Within DFT-LDA, InCuTe₂ (space group P4/mmm) is found to have an energy of formation of -0.02 eV per atom. When InCuTe2 (I-42d) is measured, the formation enthalpy is -107.1 kJ/mol.

Au₃In₃N₂Bi₂ (space group P4mm) was studied in PET-OMat-S (machine-learned potential), where its energy of formation equals 0.48 eV per atom.

Within DFT (PBEsol), Ta₂ZrHfO₈ (space group Pm) is found to have an energy of formation of -3.05 eV per atom.

Within SevenNet-0 (machine-learned potential), ZnBaSbF (space group P4/nmm) is found to have an energy of formation of -1.82 eV per atom.